Within r²SCAN+rVV10, one HF molecule in vitreous SiO₂ (closest guest–host pair H···O at 1.68 Å, in one cell's bottleneck, bounded by a ring of 10 Si plus 10 O and centred 2.34 Å from the nearest atom of the glass without the guest) (remark: not checked against measurements; a learned potential made the glass) is found to have a barrier to permeation (highest point of the easiest path through the glass, relative to the free gas) of -0.03 eV, a barrier to diffusion (highest point of the easiest path through the glass, relative to the lowest site) of 0.46 eV and a zero-point correction to the barrier to permeation of 0.08 eV.